Niobium incorporated on the yttrium sublattice (NbY) in YAl$_{3}$N$_{4}$ in Cm, #8 (ordered compound, μ$_{i}$ set to the pure elements) was studied in HSE06 (remark: a hybrid suits this metal reservoir poorly; not checked against measurements), where its defect formation energy at mid-gap equals -0.13 eV, its lowest-formation-energy charge state at midgap equals 2 e, its formation energy (charge +2, Fermi level at VBM) equals -3.86 eV, its formation energy (charge +1, Fermi level at VBM) equals -1.25 eV and its formation energy (charge 0, Fermi level at VBM) equals 1.88 eV. Within HSE06, Ca on Mg's site in MgZn7Se8 in F-43m (an ordered alloy, with the pure elements as reservoirs) (remark: not checked against measurements) is found to have a defect formation energy at mid-gap of -0.30 eV, a lowest-formation-energy charge state at midgap of 0.00 e and a formation energy (charge 0, Fermi level at VBM) of -0.30 eV. Within HSE06, Sb on Mg's site in MgZn3Se4 in P-43m (an ordered alloy, with the pure elements as reservoirs) (remark: not checked against measurements) is found to have a defect formation energy at mid-gap of 3.84 eV, a lowest-formation-energy charge state at midgap of 1 e, a formation energy (charge +3, Fermi level at VBM) of 1.75 eV, a formation energy (charge +2, Fermi level at VBM) of 1.92 eV, a formation energy (charge +1, Fermi level at VBM) of 2.52 eV and a formation energy (charge 0, Fermi level at VBM) of 4.59 eV. Rhodium incorporated on the aluminum sublattice (RhAl) in ordered AlSb$_{0.75}$As$_{0.25}$ in P$\bar{4}$3m, #215 (ordered compound, μ$_{i}$ set to the pure elements) was studied in r2SCAN+rVV10 with HSE06 band edges (remark: a lower state may be missing; not checked against measurements), where its defect formation energy at mid-gap equals 1.79 eV and its lowest-formation-energy charge state at midgap equals 0.00 e.